* rhombohedral LaAlO3 in R-3c, Mn migration by the interstitial mechanism, path: the lowest for long-range travel, charge +2: HSE (remark: not checked against measurements) migration barrier 2.49 eV